Simulation summary

Q: What does r2SCAN+rVV10 give for Al-doped wurtzite Ga0.75Sc0.25N with Al on 50% of cation sites (stress-free, Al24Sc12Ga12N48 SQS supercell, one configuration) (remark: not checked against measurements)?
A: The static relative permittivity εr normal to c at constant strain is 9.49 and the static dielectric constant along c at fixed strain is 12.22.

Task: estimate the harmonic transition-state theory on RPBE//rev-vdW-DF2 result for the reaction of adsorbed Ta(NH)I2 with adsorbed H to form adsorbed Ta(NH)I and HI on the N-terminated (10-11) surface of ε-TaN (remark: no saddle, and the path may rise further).
Answer: log10 of the forward rate constant in s⁻¹ at 200 °C, per site at unit coverages -15.7, log10 of the forward rate constant in s⁻¹ at 300 °C, per site at unit coverages -10.8, log10 of the forward rate constant in s⁻¹ at 400 °C, per site at unit coverages -7.3 and log10 of the site-normalized backward rate constant in s⁻¹ at unit coverages, 300 °C 7.8

Q: What does DFT-PBEsol give for randomly placed Mo vacancies in MoSi2 (I4/mmm) (12.2 per 100 lattice sites, or 37% of the Mo sites) (remark: many defects may have changed form on relaxing)?
A: The root-mean-square displacement of atoms from their ideal lattice positions is 0.29 Å and the largest principal strain against the perfect crystal at equal volume (in any cell, uncertain by up to 2 points) is 2.9 %.

Q: What does harmonic transition-state theory on rev-vdW-DF2 give for the reaction SiH2Cl* → SiH2* + Cl* on Si-terminated TaSi2(10-12) (remark: this method missed its lab check on barriers)?
A: The log10 of the forward rate constant in s⁻¹ at 200 °C is 10.1, the log10 of the forward rate constant in s⁻¹ at 300 °C is 10.6, the log10 of the forward rate constant in s⁻¹ at 400 °C is 10.9 and the log10 of the site-normalized backward rate constant in s⁻¹ at unit coverages, 300 °C is 6.7.

Q: What does DFT (LDA) give for perovskite BaTiO3 with 1 Y for Ti and 1 F for O in 8 formula units (lowest arrangement found, stress-free, space group P1, pseudocubic axes a ≤ b ≤ c) (remark: not checked against measurements; the cell is polar, so this may be a frozen ferroelectric's response; includes local shifts around the defects)?
A: The ionic polarization calculated from formal charges is 14.5 μC/cm2.

Q: What does DFT-r2SCAN give for a Ga atom (neighbours O at 1.82, 1.82 and 1.97 Å; H at 1.54 Å; nearest metal Ga at 2.91 Å; 1.54 Å from the defect) at an O vacancy holding two H (charge 0; as two H on metals; the missing O was bonded to 1 In and 2 Ga; nearest metals Ga at 1.9 Å, Ga at 2.0 Å, In at 2.2 Å, In at 3.5 Å and Ga at 3.7 Å) in amorphous In-Ga oxide (In:Ga = 1:1) (remark: not checked against measurements; a learned potential made the glass; with the core hole its sign may differ)?
A: The Ga 1s binding energy shift in the initial-state approximation, relative to the Ga mean in the pristine film is 0.14 eV and the initial-state chemical shift of the Ga 1s XPS binding energy from the same atom's defect-free value is -0.10 eV.

Q: What does ωB97M-V//ωB97X-D3(BJ) give for the gas-phase dissociative ionization e⁻ + GaMe3(PMe3) → GaMe2(PMe3)⁺ + CH3 + 2 e⁻ (remark: not checked against measurements)?
A: The thermodynamic energy threshold E_thr at 0 K is 7.88 eV.

Q: What does r2SCAN with half a core hole give for an O atom (neighbours Ga at 1.83 Å (which has 4 O), Zn at 2.02 Å (4 O), In at 2.22 Å (5 O), In at 2.41 Å (6 O); 3.08 Å from the defect) at an O vacancy (charge +2; the missing O was bonded to 2 In, 1 Ga and 1 Zn; nearest metals Zn at 2.1 Å, In at 2.5 Å, In at 2.5 Å, Ga at 2.7 Å and In at 3.5 Å) in In-Ga-Zn oxide (amorphous, 3:1:1 metal atomic ratio) (broadened by 1 eV, energy scale aligned to the experimental peak of ZnO) (remark: not checked against measurements; a learned potential made the glass; includes a lasting rearrangement of the glass)?
A: The X-ray absorption cross-section σ at O K-edge peak 1 of 2 is 1.28 Mb and the O K-edge absorption cross section at the 2nd of 2 peaks is 0.58 Mb.